Calculated properties

Compound, Space group, Case, Theory, Remark, Result, experimental value
CdHgTe2 (cadmium mercury telluride), "P-4m2, no. 115", 1 + 1 superlattice, TPSSh, -, calculated band gap 0.57 eV, -
Zr-Ni-Cu compound Zr4NiCu, "I422, no. 97", -, PBEsol, -, lowest optical phonon at the zone centre (negative if imaginary) 111.2 cm⁻¹, -
rutile SnO2, P42/mnm, +1.5% biaxial strain in the (100) plane, r2SCAN, without LO-TO splitting, highest zone-center phonon frequency 752 cm-1, "unstrained SnO2 (rutile, P42/mnm): highest zone-centre phonon = 776 cm⁻¹ (single crystal, B2g, Raman)"
Cd3Mg2SSe4, "R3m, no. 160", +1.5% biaxial strain in the (0001) plane, r2SCAN+D3(BJ), -, calculated band gap 1.61 eV, -
Au-Ag compound Au3Ag4, "Immm, no. 71", +1.2% uniaxial strain along [010], EAM (force field), without LO-TO splitting, highest zone-center phonon frequency 164 cm-1, -
Ti-Pt-Sn compound Ti6PtSn2, "P-62m, no. 189", -, MACE-MPA-0 (machine-learned potential), without LO-TO splitting, highest zone-center phonon frequency 215 cm-1, -
TaIr2Cu, I4/mmm, -0.8% biaxial strain in the (001) plane, PET-MAD-S 1.6 (machine-learned potential), -, volume 14.5 Å³/atom, -
hexagonal B2Mg, -, -, HSE06, -, density of states within about 0.4 eV of the Fermi level 0.198 states/eV per atom, -
Ir2PdGa, P4/mmm, on the lattice of Ir2NiGa, r2SCAN, -, density of states within about 0.2 eV of the Fermi level 0.617 states/eV per atom; mean Fermi velocity 4.303 10⁵ m/s, -
2H-Ge, -, +1% uniaxial strain along [1-100], optB88-vdW, -, "energy relative to the unstrained cell 0.725 meV/atom; uniaxial stress, positive in tension 1.034 GPa", -
W-Ru-Ag compound WRuAg2, "Amm2, no. 38", -, PET-OMat-S (machine-learned potential), -, lowest optical phonon at the zone centre (negative if imaginary) 59.18 cm⁻¹, -
Pd-Pt compound PdPt5, "C2/m, no. 12", -, PBEsol, -, density of states within about 0.2 eV of the Fermi level 1.801 states/eV per atom, -
InGa4Al2P7 (indium gallium aluminum phosphide), "R3m, no. 160", -, LDA, -, calculated band gap 1.12 eV, -
Fe3Al2Pb, P-6m2, -, PBEsol, -, density of states within about 0.2 eV of the Fermi level 0.423 states/eV per atom; spin polarisation near the Fermi level -25.30 %; shear modulus (Hill average) 68.01 GPa; Young's modulus (Hill average) 173.2 GPa; elastic constant C11 233.2 GPa; elastic constant C12 106.7 GPa, -
Cs2YbCl4 (cesium ytterbium chloride), "I4/mmm, no. 139", -, PBEsol, without LO-TO splitting, highest zone-center phonon frequency 248 cm-1, -
Zr2VC3 (zirconium vanadium carbide), "P-3m1, no. 164", -, PET-OMAD-S (machine-learned potential), -, bulk modulus 244 GPa, -